Simulation summary

Q: What does AM05 give for Hf2WAl3 (space group R-3m)?
A: The E_f is -0.34 eV/atom.

Q: What does PBEsol give for LaTi2Zn (space group P4mm)?
A: The E_f is 0.02 eV/atom.

Q: What does rev-vdW-DF2 give for Pb₃CdSe₂Te₂ (space group R3̄m)?
A: The E_f is -0.50 eV/atom.

Q: What does r2SCAN+SOC give for WRh (space group Pmma)?
A: The E_f is -0.13 eV/atom.

Task: estimate the PBEsol result for Zr₄PdAu (space group Cmmm).
Answer: E_f -0.46 eV/atom

Q: What does SCAN give for AuAg₅ (space group P6̄2m) (remark: doubtful: it includes the strain energy of another functional's geometry)?
A: The E_f is -0.04 eV/atom.

Q: What does LDA give for Ge4S7O (space group P1) (remark: doubtful: it includes the strain energy of another functional's geometry)?
A: The E_f is -0.50 eV/atom.

Task: estimate the r2SCAN-L result for Nb₂Cr₃Co (space group R3̄m) (remark: doubtful: it includes the strain energy of another functional's geometry).
Answer: E_f 0.00 eV/atom

Q: What does PBEsol+D3(BJ) give for KAg₂PS₄ (space group I4̄2m)?
A: The E_f is -0.57 eV/atom.

Q: What does r2SCAN give for HfSnGe₂O₈ (space group Cmmm)?
A: The E_f is -2.31 eV/atom.

Task: estimate the PBEsol+SOC result for SrMg3La2 (space group P4/mmm) (remark: doubtful: it includes the strain energy of another functional's geometry).
Answer: E_f -0.07 eV/atom

Q: What does PET-MAD-S 1.6 (machine-learned potential) give for LaB₂C₂ (space group I4/mcm)?
A: The E_f is -0.57 eV/atom.

Q: What does optB86b-vdW give for CaZnO₂ (space group P3₁21)?
A: The E_f is -2.32 eV/atom.

Q: What does mBEEF give for GaVO4 (space group I-4)?
A: The E_f is -2.36 eV/atom.

Q: What does PBEsol give for HfZr₂Co₃Zn₃In₃ (space group Imm2)?
A: The E_f is -0.22 eV/atom.

Task: estimate the PET-OMat-S (machine-learned potential) result for Ca₃Ag (space group Pm3̄m).
Answer: E_f -0.06 eV/atom

Q: What does rVV10 give for PSeCl (space group P3m1)?
A: The E_f is -0.29 eV/atom.

Task: estimate the PBEsol+D3(BJ) result for MgHgO2 (space group R-3m).
Answer: E_f -1.67 eV/atom

Q: What does LAK give for CdHfO₃ (space group Cmcm) (remark: doubtful: it includes the strain energy of another functional's geometry)?
A: The E_f is -2.83 eV/atom.

Task: estimate the LDA result for MgNi₂Ga (space group P4/mmm) (remark: doubtful: it includes the strain energy of another functional's geometry).
Answer: E_f -0.32 eV/atom

Task: estimate the HSE06 result for MgCuIn (space group I4mm) (remark: doubtful: it includes the strain energy of another functional's geometry).
Answer: E_f -0.05 eV/atom

Task: estimate the PET-OMat-S (machine-learned potential) result for NbVNi₂ (space group Imma).
Answer: E_f -0.12 eV/atom

Q: What does mBEEF give for Sc₃As₂S (space group P3̄m1)?
A: The E_f is -1.69 eV/atom.

Task: estimate the LAK result for CuGeSb (space group P2₁3) (remark: doubtful: it includes the strain energy of another functional's geometry).
Answer: E_f 0.34 eV/atom

Q: What does MACE-MPA-0 (machine-learned potential) give for stannite Cu2CdSnSe4 (space group I-42m)?
A: The E_f is -0.38 eV/atom.

Task: estimate the OFR2 result for TaW₃ (space group Immm) (remark: doubtful: it includes the strain energy of another functional's geometry).
Answer: E_f -0.09 eV/atom

Task: estimate the RPA@r2SCAN result for half-Heusler NbIrSn.
Answer: E_f -0.61 eV/atom

Q: What does HSE06 give for V₃Li (space group Cmmm)?
A: The E_f is 0.14 eV/atom.

Task: estimate the HSE06 result for ScTiInAl (space group I4/mmm).
Answer: E_f -0.46 eV/atom

Q: What does HSE06 give for LaCuTe (space group P4/nmm)?
A: The E_f is -0.89 eV/atom.

Task: estimate the r2SCAN+rVV10 result for BiAlS₃ (space group P2₁/m) (remark: doubtful: it includes the strain energy of another functional's geometry).
Answer: E_f -0.86 eV/atom

Q: What does HSE06 give for PdCuAl₂ (space group P4/mmm) (remark: doubtful: it includes the strain energy of another functional's geometry)?
A: The E_f is -0.65 eV/atom.